Calculated properties

DD-PBE0 on r2SCAN geometries gives Ru_i in a-SiCN:H ([H] = 39 at.%) (charge state +2, E_F at midgap, averaged over the lowest-energy site of each cell) (remark: not checked against measurements; the glass is a bond-switching model; the glass settled further in some cells) an E_sol vs. isolated Ru atom of -1.33 eV.

r2SCAN predicts that the V_Si–O complex in TiSi in No. 62 (O coordinated by 5 Ti, vacancy formation energy included, O referenced to O2 gas and removed Si to elemental Si) (remark: not checked against measurements) has an E_sol (no ZPE) of -1.70 eV and a ZPE-corrected solution energy of -1.68 eV.